{"compound": "manganese metasilicate", "space_group": "R-3, #148", "system": "+0.8% equibiaxial strain in (0001)", "method": "GGA-PBEsol", "calculated smallest direct gap [eV]": 2.229}
{"compound": "CuAu-ordered copper indium sulfide", "method": "DFT-LDA", "shear modulus (Hill average) [GPa]": 28.35, "Young's modulus (Hill average) [GPa]": 76.47, "elastic constant C11 [GPa]": 135.3, "elastic constant C12 [GPa]": 46.53, "elastic constant C13 [GPa]": 72.09, "elastic constant C33 [GPa]": 107.2}
{"compound": "ZrS2", "space_group": "R-3m", "system": "+1% biaxial strain in the (0001) plane, other dimensions held", "method": "r2SCAN+D3(BJ)", "lowest optical phonon at the zone centre (negative if imaginary) [cm⁻¹]": 20.00}
{"compound": "Al3Ni4Zn", "space_group": "P4/mmm, #123", "method": "HSE", "calculated band gap [eV]": 0.00}
{"compound": "Al3Co4Ti", "space_group": "I4/mmm, #139", "method": "AM05", "magnetic moment [μB/atom]": 0.09}
{"compound": "Cu5Pd3", "space_group": "Cmmm, #65", "system": "+0.8% [001] uniaxial strain", "method": "HSE", "volume [Å³/atom]": 13.2}
{"compound": "BiInPd", "space_group": "P6_3mc, #186", "method": "PET-OMat-S (machine-learned potential)", "shear modulus (Hill average) [GPa]": 16.59, "Young's modulus (Hill average) [GPa]": 45.32, "elastic constant C11 [GPa]": 78.99, "elastic constant C12 [GPa]": 49.73, "elastic constant C13 [GPa]": 43.03, "elastic constant C33 [GPa]": 77.58}
{"compound": "Ba2F2OSe2V2", "space_group": "I4/mmm, #139", "method": "GGA-PBEsol", "remark": "not the ground state; doubtful: it relaxed to a cell whose proportions differ from the given one's by over 8%", "magnetic moment [μB/atom]": 0.26}
{"compound": "CdAlPS", "space_group": "R3m", "method": "r²SCAN", "elastic Debye temperature [K]": 350.8}
{"compound": "ClCsHORb", "space_group": "P1, #1", "method": "MACE-MPA-0 (machine-learned potential)", "remark": "without LO-TO splitting", "highest zone-center phonon [cm-1]": 3687}
{"compound": "BiInTe2", "space_group": "R-3m, #166", "method": "HSE", "shear modulus (Hill average) [GPa]": 21.84, "Young's modulus (Hill average) [GPa]": 53.04, "elastic constant C11 [GPa]": 66.99, "elastic constant C12 [GPa]": 14.62, "elastic constant C13 [GPa]": 20.95, "elastic constant C33 [GPa]": 38.11}
{"compound": "Al2As2InN", "space_group": "Immm, #71", "method": "GGA-PBEsol", "elastic Debye temperature [K]": 388.9}
{"compound": "AuGeInO4", "space_group": "I-4, #82", "method": "MS-PBEl", "remark": "doubtful: it includes the strain energy of another functional's geometry", "formation energy [eV/atom]": -0.92}
{"compound": "CuGe2P3", "space_group": "Imm2", "method": "PET-MAD-S 1.6 (machine-learned potential)", "formation energy [eV/atom]": -0.13}
{"compound": "O4Sr3Zn", "space_group": "I-42m, #121", "method": "HSE06+BSE", "refractive index at 589 nm with excitons": 2.039}
{"compound": "O2P", "space_group": "Im-3, #204", "method": "DFT-LDA", "remark": "without LO-TO splitting", "highest zone-center phonon [cm-1]": 1427}
{"compound": "ordered MgZr0.5Ti0.5", "space_group": "P4mm, #99", "method": "r²SCAN", "density of states within about 0.2 eV of the Fermi level [states/eV per atom]": 0.575, "mean Fermi velocity [10⁵ m/s]": 3.566, "Drude plasma energy (mean over directions) [eV]": 3.708, "Drude plasma energy (in the basal plane) [eV]": 4.115, "Drude plasma energy (along c) [eV]": 2.718, "resistivity times mean free path, ρλ (mean over directions) [10⁻¹⁶ Ω m²]": 18.96}
{"compound": "Cu3PY", "space_group": "I4mm, #107", "method": "GGA-PBEsol", "density of states within about 0.2 eV of the Fermi level [states/eV per atom]": 0.385, "shear modulus (Hill average) [GPa]": 50.17, "Young's modulus (Hill average) [GPa]": 133.3, "elastic constant C11 [GPa]": 200.5, "elastic constant C12 [GPa]": 72.22, "elastic constant C13 [GPa]": 113.4}
{"compound": "Mo3Ti", "space_group": "Fm-3m, #225", "method": "HSE", "lowest optical phonon at the zone centre (negative if imaginary) [cm⁻¹]": 200.8}
{"compound": "Nb3W5", "space_group": "I-4m2, #119", "method": "DFT-LDA", "density of states within about 0.2 eV of the Fermi level [states/eV per atom]": 0.469}
{"compound": "NiY2Zn", "space_group": "P4/mmm, #123", "method": "rMS-RPBEl", "volume [Å³/atom]": 21.2}
{"compound": "CuPdRhZr", "space_group": "Pmmm, #47", "method": "r²SCAN", "density [g/cm³]": 10.04, "mean distance to the nearest neighbour [Å]": 2.690, "lattice constant a [Å]": 3.672, "lattice constant b [Å]": 3.931, "lattice constant c [Å]": 4.172, "mean distance from the Cu site to its 12 nearest neighbours [Å]": 2.778}
{"compound": "Cu2Hf3Rh", "space_group": "P4/mmm, #123", "method": "GGA-PBEsol", "formation energy [eV/atom]": -0.35}
{"compound": "MnNb3Ta2", "space_group": "R-3m, #166", "method": "HSEsol", "calculated band gap [eV]": 0.00}
{"compound": "Lu6As2PSb3", "space_group": "C2/m", "method": "DFT-LDA", "density of states within about 0.4 eV of the Fermi level [states/eV per atom]": 0.192}
{"compound": "BGa2InP4", "space_group": "R3m, #160", "system": "+1% equibiaxial strain in (0001)", "method": "GGA-PBEsol", "volume [Å³/atom]": 19.4}
{"compound": "ordered In0.4Al0.6P", "space_group": "I-4m2, #119", "system": "using the In2Al3As5 cell parameters", "method": "DFT-LDA", "calculated band gap [eV]": 1.23}
{"compound": "ordered LiSr0.5Ca0.5Bi", "space_group": "P-3m1, #164", "method": "PET-MAD-S 1.6 (machine-learned potential)", "shear modulus (Hill average) [GPa]": 24.66, "Young's modulus (Hill average) [GPa]": 57.73, "elastic constant C11 [GPa]": 72.47, "elastic constant C12 [GPa]": 13.56, "elastic constant C13 [GPa]": 14.73, "elastic constant C33 [GPa]": 40.54}
{"compound": "Ca4MgS5", "space_group": "Immm, #71", "method": "HISS", "calculated band gap [eV]": 4.02}
{"compound": "AgCr4NiSe8", "space_group": "F-43m, #216", "method": "GGA-PBEsol", "remark": "doubtful", "formation energy [eV/atom]": -0.40}
{"compound": "orthorhombic Cu2GeSe3", "space_group": "Imm2", "system": "+0.5% biaxial strain in the (010) plane", "method": "HSE12s", "energy relative to the unstrained cell [meV/atom]": 0.392, "mean in-plane stress, positive in tension [GPa]": 0.576}
{"compound": "CuGeTa", "space_group": "P6_3/mmc, #194", "method": "AM05", "calculated band gap [eV]": 0.00}